DFT results

[HSE] V6Cr2Mo3In (Immm), at 3 GPa: average DOS within approximately ±0.4 eV of the Fermi level = 0.543 states/eV per atom
[GGA-PBEsol] MnTeS2 (R-3m), -2% biaxial strain in the (0001) plane: net magnetization = 0.49 μB/atom
[r²SCAN] CoAlCl6 (C2/c) (remark: doubtful: it includes the strain energy of another functional's geometry): ΔE vs. C2 order = 1.486 meV per atom
[r²SCAN] Fe2NiPd (P4/nmm): formation energy from the elements = -0.09 eV per atom
[r²SCAN] TaPd (P4/nmm), +3% biaxial strain in the (001) plane: lattice parameter a = 3.390 angstrom, c = 5.887 angstrom, density ρ = 14.11 g/cm^3, nearest-neighbor distance averaged over all atoms = 2.738 angstrom, shortest Pd–neighbor distance in the first coordination shell = 2.738 angstrom, distance from Pd to its farthest first-shell neighbor = 3.390 angstrom
[HSE] MgLi2SiSe4 (I-42m): formation energy from the elements = -1.10 eV per atom
[LDA] Ta2Cr (I4/mmm): bulk modulus K = 245 GPa
[BEEF-vdW] KYZnCl6 (P312): formation energy from the elements = -1.99 eV per atom
[HSE06+D3] C6H8N2O4S (P21/m): lattice parameter a = 6.332 angstrom, c = 10.57 angstrom, density ρ = 1.563 g/cm^3, nearest-neighbor distance averaged over all atoms = 1.145 angstrom, conventional unit-cell parameter β = 91.22 degrees
[r2SCAN+rVV10] Ta4Os2NiPdSn4 (I-4): calculated bandgap = 0.64 eV
[GGA-PBEsol] CrPt6Pb (P4/mmm): formation energy from the elements = -0.13 eV per atom
[SevenNet-0 (machine-learned potential)] TiMo3 (Fm-3m), at 5 GPa: volume per atom = 15.5 Å³ per atom